Calculated properties

Compound & Symmetry & Case & Functional & Remark & Result \\
\hline
gas-phase dissociative ionization e⁻ + TiF3(NMe2) → TiF3⁺ + NMe2 + 2 e⁻ & - & - & B2GP-PLYP-D3(BJ)//ωB97X-D3(BJ) & not checked against measurements & thermochemical threshold E$_{th}$(0 K) 12.66 eV \\
V_O with 2 added F near the a-HfO$_2$/a-InGaZnO$_4$ interface & - & 2.4 angstroms inside the InGaZnO$_4$ (amorphous) from interface 1 & HSE & one site in one model; includes a wider rearrangement of the stack; a lower structure may be missing; not checked against measurements & passivation reaction energy at the midgap Fermi level of amorphous InGaZnO$_4$, chemical potential set by F$_2$ molecules (negative if exothermic) -3.98 eV; energy of the passivation reaction with 2 HF that releases H$_2$ (negative = exothermic), E$_F$ at midgap of amorphous InGaZnO$_4$ 1.83 eV \\
H-free amorphous silicon oxycarbide with 9 at.% C (Si$_{42}$C$_{10}$O$_{64}$ model) & - & one CO2 molecule & transition-state theory on r2SCAN on r2SCAN+rVV10 geometries & not checked against measurements; the glass is a bond-switching model; for the intact gas, which may also react with the glass; uncertain by an order of magnitude or more; a real film may be far more permeable; in some cells one of the path's saddles is unconfirmed, so the barrier may be too low & common logarithm of the infinite-dilution permeability in mol m⁻¹ s⁻¹ Pa⁻¹ at T = 200 °C (median of 5 supercells) -23.2; common logarithm of the infinite-dilution permeability in mol m⁻¹ s⁻¹ Pa⁻¹ at T = 400 °C (median of 5 supercells) -20.8; common logarithm of the infinite-dilution permeability in mol m⁻¹ s⁻¹ Pa⁻¹ at T = 900 °C (median of 5 supercells) -18.3 \\
a regular O atom (as a self-trapping site) near the interface of amorphous HfO2 on amorphous In3GaZn2O8 & - & 5.3 Å into the amorphous HfO2 from interface 2, at a site bonded to 2 Hf & HSE & one site in one model; the carrier is trapped on other atoms nearby; this method missed its lab check & 17O isotropic hyperfine interaction at the main spin-bearing atom, charge state +1 -45.6 MHz \\
AlF adsorbed on Mo(321) & - & - & r2SCAN+rVV10//rev-vdW-DF2 & the same calculation in rev-vdW-DF2 missed its lab check & adsorption energy, with more negative values meaning stronger binding -3.59 eV; E$_{form}$ (ref. Al(s), HF(g), H$_2$(g)) -3.13 eV \\
intermetallic Al$_3$Sc & Pm$\bar{3}$m & unsupported 0.72-nm-thick nanosheet with (110) faces, made, conduction along [1$\bar{1}$0] at 300 K, ordered array of 4.2 chlorine adatoms per nm² on the upper face of 5 atomic layers ending in aluminum on both sides & PBEsol on rescaled r2SCAN geometries & not checked against measurements & ballistic conductance per width G/W at -0.2 eV relative to the Fermi level 5.70 G₀/nm; ballistic conductance per width G/W at -0.1 eV relative to the Fermi level 5.48 G₀/nm; ballistic conductance per width G/W at +0.1 eV relative to the Fermi level 4.42 G₀/nm; ballistic conductance per width G/W at +0.2 eV relative to the Fermi level 4.12 G₀/nm \\
surface-hydroxylated m-ZrO$_2$($\bar{1}$11) (4.5 OH_br/nm²) & - & C atom (in CHO2; bonded to H and 2 O) of reacted HCOOH (split into CHO2 (on Zr) and H (on O)), areal coverage of 0.75 per square nanometer & r2SCAN+rVV10 & other products may be lower & C–H bond length 1.10 Å; smallest bond length d(C–O) 1.24 Å; max. C-O bond distance 1.27 Å; z − z(top heavy atom of the adsorbate-free surface) 1.2 Å \\
α-cristobalite SiO$_2$(101) surface with 4.9 single silanol groups per nm² & - & surface O atom (bonded to H and Si, and to Hf of the adsorbate; level with the adsorbate-free surface's top heavy atom) beside the adsorbed product of the step Hf-O-H* + SiMe3(NMe2) → Hf-O-SiMe3* + HNMe2 (earlier: HfCl4 binds at O-H and loses Cl as HCl, then H2O replaces the grafted group's Cl with OH, releasing HCl (three times)), areal coverage of 0.61 per square nanometer & r2SCAN+rVV10 & the product may have lower forms & O–H bond length 0.97 Å; O–Si bond length 1.66 Å; O(surface)-Hf(adsorbate) bond distance 2.40 Å \\
cobalt silicide CoSi & P2$_1$3 & unsupported 2.41-nm-thick nanosheet with (100) faces, made, 44-atomic-layer slab, Co/Si termination on both sides, each cleaved 0.87 Å above the next Co/Si layer, in-plane current along the more conductive <100> direction at 300 K & PBEsol + non-self-consistent spin-orbit coupling on rescaled r2SCAN geometries & not checked against measurements; functionals differ widely on its moments & ballistic electrical conductance per unit transverse length 6.27 G₀/nm; G$_{ballistic}$/A 0.202 ×10¹⁵ S/m²; ballistic conductance per area normalized to the bulk value 2.71; fraction of bulk conductivity at the same constant scattering time 2.27 \\
amorphous form of InGaZnO$_4$ & - & O atom (neighbours Zn at 2.06 Å (which has 4 O), In at 2.11 Å (5 O), In at 2.15 Å (5 O), In at 2.24 Å (6 O); 2.32 Å from the defect) at an O vacancy (charge +2; the missing O was bonded to 2 In, 1 Ga and 1 Zn; nearest metals In at 2.3 Å, In at 2.3 Å, Zn at 2.5 Å, Ga at 2.9 Å and Ga at 3.2 Å), broadening of 1 eV, energy axis shifted so the ZnO peak matches experiment & r2SCAN with a full core hole & not checked against measurements; a learned potential made the glass & σ$_{peak}$ (O K-edge absorption, 1st of 2 peaks) 1.23 Mb; O K-edge absorption cross section at the 2nd of 2 peaks 0.68 Mb \\
α-Al$_2$O$_3$ & - & Si–vacancy defect pair ($\mathrm{Si_{Al}}$–$\mathrm{V_{Al}}$), charge 0, spin 1, about C1 symmetry, nucleus: O with 4 Al at 1.85 to 2.08 Å, 2.3 Å from the atom with the most spin, mean of 2 alike & HSE & - & p-orbital spin population in the atom's PAW sphere 0.116 electrons \\
one H2O molecule on free-standing monolayer h-BN with a six-atom hole (one ring) whose 6 rim atoms each carry one H & - & - & RPBE-D3(0) on r2SCAN+rVV10 geometries & r2SCAN+rVV10 missed its lab check on the few such cases measured; partly strain, at r2SCAN+rVV10's lattice constant & permeation TS energy (gas-phase reference) 0.58 eV; activation energy for permeation from the physisorbed state 0.82 eV \\